Computed values

When BaAl2Si3O4N4 in Cmc21 is calculated with DFT (r2SCAN), the minimum Si–O interatomic distance is 1.63 Å, the minimum Si–N interatomic distance is 1.70 Å, the minimum Al–O interatomic distance is 1.71 Å and the minimum Ba–O interatomic distance is 2.85 Å.

When trigonal Y₂O₂S is calculated with DFT (r2SCAN), the minimum Y–O interatomic distance is 2.26 Å and the minimum Y–S interatomic distance is 2.88 Å.

When ScAlCO in P6₃mc is calculated with DFT (r2SCAN), the minimum Al–O interatomic distance is 1.80 Å, the minimum Al–C interatomic distance is 2.04 Å and the minimum Sc–O interatomic distance is 2.17 Å.

When CdPtCl6 in P-31c is calculated with r2SCAN+rVV10, the minimum Pt–Cl interatomic distance is 2.33 Å and the minimum Cd–Cl interatomic distance is 2.62 Å.